DFT results

| Crystal | Case | Theory | Result |
|---|---|---|---|
| reactant complex of the gas-phase ligand exchange WH2Cp2 + Al(CH3)3 → WH(CH3)Cp2 + AlH(CH3)2 | singlet | ωB97X-D3(BJ) | relative entropy at 298 K and 1 bar (vs. separated reactants) -179.3 J/(mol K); W–Al distance for the extra bond between the two reactants 3.05 Å; W-Al Mayer bond order (extra bond between the reactants) 0.29; sum of Hirshfeld charges on the atoms of the first reactant 0.37 e |
| reactant complex of the gas-phase reaction HfCpCl3 + Si(OCH3)(OSiH3)3 → Hf(OSi(OSiH3)3)CpCl2 + CH3Cl | singlet; second reactant: a molecular model of a methoxy group; surface modeled: silica | ωB97X-D3(BJ) | relative entropy at 298 K and 1 bar (vs. separated reactants) -265.3 J/(mol K); Hf–O distance for the extra bond between the two reactants 2.36 Å; Hf-O Mayer bond order (extra bond between the reactants) 0.24; sum of Hirshfeld charges on the atoms of the first reactant -0.15 e |
| product complex for the gas-phase abstraction reaction WCl5 + SiCl3 → WCl4 + SiCl4 | triplet | ωB97X-D3(BJ) | relative entropy at 298 K and 1 bar (vs. separated reactants) -160.6 J/(mol K); sum of Hirshfeld charges on the atoms of the first reactant -0.17 e; Nα − Nβ on the first reactant fragment 1.99 |
| the reactant complex of the gas-phase ligand exchange Ga(CH3)3 + SiH3N(CH3)2 → Ga(N(CH3)2)(CH3)2 + SiH3CH3 | singlet | ωB97X-D3(BJ) | relative entropy at 298 K and 1 bar (vs. separated reactants) -192.8 J/(mol K); sum of Hirshfeld charges on the atoms of the first reactant -0.25 e |